r2SCAN+D3(BJ) predicts that tetragonal CsNaF2 (P4/mmm) has an E_f of -2.66 eV per atom.